First-principles data

A Ga atom (with a share of the trapped electrons; neighbours O at 1.89, 1.90 and 1.97 Å; nearest metal Ga at 2.43 Å; 1.75 Å from the defect) at an O vacancy holding one H (charge -1; as H on metal; the missing O was bonded to 3 Ga; nearest metals Ga at 1.2 Å, Ga at 1.8 Å, Ga at 2.8 Å, Ga at 2.9 Å and Zn at 3.5 Å) in amorphous gallium zinc oxide with an atomic Ga:Zn ratio of 2:1 was studied in LAK ΔSCF on r2SCAN geometries (remark: not checked against measurements; a learned potential made the glass; metals trap two of the electrons; without the cell's charged background, about 0.2 eV higher per unit of positive charge), where its ΔBE(Ga 2p) relative to the Ga mean in the defect-free film equals -0.49 eV.

Within G0W0@ωB97X-D3(BJ)//ωB97X-D3(BJ), gaseous Hf(OEt)2 (name: diethoxohafnium) (remark: not checked against measurements) is found to have a binding energy of occupied level 7, counted from the highest, with levels of like energy grouped of 14.5 eV, a binding energy of occupied level 8, counted from the highest, with levels of like energy grouped of 14.7 eV, a binding energy of occupied level 9, counted from the highest, with levels of like energy grouped of 15.5 eV, a binding energy of occupied level 10, counted from the highest, with levels of like energy grouped of 16.2 eV, a binding energy of occupied level 11, counted from the highest, with levels of like energy grouped of 16.3 eV and a binding energy of occupied level 12, counted from the highest, with levels of like energy grouped of 20.3 eV.

Solute Pt atoms in WC in P$\bar{6}$m2 (Δμ$_{i}$ ≤ 0 and vacancy E$_{f}$ ≥ 0 as the only bounds on the rich limits, no limits from other compounds) was studied in RPBE on r2SCAN geometries (remark: the same calculation in r2SCAN missed its lab check), where its equilibrium activation energy Q for diffusion via W vacancies in the W-rich limit, measured from its lowest-energy site equals 9.12 eV and its C-rich equilibrium activation enthalpy of diffusion via V_W, with its most stable site as the zero of energy equals 8.72 eV.

An ordered monolayer of the thiol C10H5F17S (R-SH → RS* + ½ H2, R = 1H,1H,2H,2H-perfluorodecyl) on clean Cu(110) (1-molecule cell, 2.79 molecules/nm²) was studied in rev-vdW-DF2 (remark: not checked against measurements), where its work function of the unfunctionalized surface equals 4.75 eV.

Within HISS, a magnesium-on-silicon substitution complexed with a phosphorus-on-silicon substitution in alpha-quartz SiO$_{2}$ in P3$_{2}$21 (net magnetization 1 μB (q = +2), 0 μB (q = +1)) (remark: it has rearranged away from the named sites; such barriers missed their lab check, and real ones can be far lower) is found to have a classical thermal barrier for hole capture from the 1D configuration-coordinate model, starting charge state +1 of 0.02 eV and an activation barrier for capture of a hole at charge +1, Marcus model of 0.03 eV.

the conversion of adsorbed Al(CH$_{3}$)$_{3}$ and adsorbed NiCl$_{2}$ into adsorbed Al(CH$_{3}$)$_{3}$Cl and adsorbed NiCl on Al-terminated NiAl(100) was studied in r2SCAN+rVV10//rev-vdW-DF2 (remark: the same calculation in rev-vdW-DF2 missed its lab check; only an estimate, as no saddle converged; further bonds break past the saddle), where its ΔE‡ from the separately adsorbed reactants equals 0.30 eV.

the reaction SiBr2I* → SiBr2* + I* on Si-terminated HfSi(210) (axes b < c < a) was studied in harmonic transition-state theory on optB88-vdW//rev-vdW-DF2 (remark: the same calculation in rev-vdW-DF2 missed its lab check on barriers), where its decadic logarithm of the forward rate coefficient in s⁻¹ at 200 °C equals 12.1, its decadic logarithm of the forward rate coefficient in s⁻¹ at 300 °C equals 12.2, its decadic logarithm of the forward rate coefficient in s⁻¹ at 400 °C equals 12.2 and its common logarithm of the rate constant of the back reaction in s⁻¹ per site, at 300 °C and unit coverages equals 9.0.

Within HSE06 (partly with r2SCAN force constants) + T-matrix and Boltzmann transport, a tungsten-on-silicon substitution in β-SiC (defect conc. 1E20/cm³, zero charge, 2 unpaired e⁻, temp. 300 K, relaxation-time approx.) (remark: the same calculation in r2SCAN missed its lab check; leaves out scattering by the defect's spin or reorientation; from a small supercell, whose images affect the defect strongly) is found to have a frequency at which the cumulative κ$_{L}$ reaches 50% of its total of 6.4 THz and a phonon mean free path at 50% cumulative thermal conductivity of 110 nm.